Simulation summary

r²SCAN+rVV10 predicts that a substrate-free ZrO₂ film 5 cation layers thick, cut parallel to the (101) plane of the tetragonal P42/nmc crystal (indexed using lattice parameters 3.6, 3.6 and 5.2 Å, applied biaxial strain of +3%, nothing adsorbed) (remark: the same calculation in HSE06 missed its lab check; it may have no barrier to the lower form; only metastable; the k-mesh can miss a band edge) has a bulk-referenced ionization potential (average of the two surfaces) of 7.36 eV.
HSE06 on r²SCAN+rVV10 geometries gives a free-standing (100) film of 5 cation layers cut from polar orthorhombic (Pca21) HfO2 (polar axis c, bare) (remark: this method missed its lab check; the k-mesh can miss a band edge) a bulk-referenced ionization potential (average of the two surfaces) of 8.77 eV.
r²SCAN+rVV10 gives an unsupported 6-cation-layer Hf₀.₅Zr₀.₅O₂ (010) slab cleaved from the monoclinic P21/c phase (cations ordered in alternating Hf and Zr planes, 1 H₂O per surface, in-plane cell area 27 Å²) (remark: the same calculation in HSE06 missed its lab check; sensitive to the arrangement of H; the k-mesh can miss a band edge) a depth of the bulk valence band maximum below the higher of the two surface vacuum levels of 7.09 eV and an E_vac − E_VBM(bulk) on the side with the lower vacuum level of 6.87 eV.